Calculated properties

We ran r2SCAN molecular dynamics on the recoil ejection of Cl from the surface of initially clean W(110) with 3.5 Cl atoms added per nm² (chlorine at the very top of the slab, attached through 3 Cl–W bonds, recoiling perpendicularly outward, 0 K, 0.85 nm² cell) (remark: this method missed its lab check on differences between elements' cohesive energies) and found that its threshold recoil energy is 4.36 eV and its threshold recoil energy divided by the unrelaxed removal energy is 1.02. When the recoil ejection of F from the surface of F-modified TiN(100) (2.8 F nm⁻² added to the bare surface) (topmost F, bonded to 1 surface Ti atom, initial velocity along the outward normal, 0.71 nm² supercell, T = 0 K) is calculated with r2SCAN molecular dynamics (remark: not checked against measurements; the fragment may still share charge with the slab where its flight was stopped), the threshold recoil energy is 6.21 eV and the threshold recoil energy divided by the unrelaxed removal energy is 1.02. When the recoil ejection of H from the surface of α-cristobalite SiO2(101) with 4.9 single silanols per nm² (topmost H, bonded to 1 surface O atom, initial velocity along the outward normal, 1.63 nm² supercell, T = 0 K) is calculated with r2SCAN molecular dynamics (remark: not checked against measurements), the threshold recoil energy is 7.23 eV and the threshold recoil energy divided by the unrelaxed removal energy is 1.30. We ran r2SCAN molecular dynamics on the recoil ejection of Cl from the surface of Cl-Si(100)(2×1) with one Si-Cl bond on each dimer atom (kick 50° from the outward normal at a random open azimuth to the Cl atom, which has 1 Cl-Si bond to the surface and is outermost, 1.18 nm² cell at 0 K) (remark: this method missed its lab check on differences between elements' cohesive energies) and found that its threshold recoil energy is 5.70 eV and its threshold recoil energy divided by the unrelaxed removal energy is 1.40. We ran r2SCAN molecular dynamics on the recoil ejection of AlF from the surface of fluorinated α-Al2O3(0001), with 5.1 terminal F and 5.1 bridging F per nm² (kick along the outward normal to the group AlF as a whole, which has 2 Al-O and 1 Al-F bonds to the surface and whose Al lies 1.61 Å below the highest atom, 1.37 nm² cell at 0 K) (remark: not checked against measurements; the threshold for a recoil of one of its atoms alone could be quite different) and found that its threshold recoil energy is 13.5 eV and its threshold recoil energy divided by the unrelaxed removal energy is 1.26.